LAK on r2SCAN geometries predicts that an O atom (bonded to 1 In and 2 Ga; 3.70 Å from the defect) at interstitial H (charge -1; as H on metal; nearest metals Ga at 1.7 Å, Ga at 1.8 Å, Ga at 2.7 Å, Ga at 2.9 Å and Zn at 3.2 Å) in amorphous phase of In-Ga-Zn-O with 1:4:1 cation stoichiometry (remark: such values missed their lab check; a learned potential made the glass; usually not the lowest form at this charge) has an electric quadrupole coupling constant C_Q of the O-17 nucleus of 5.46 MHz.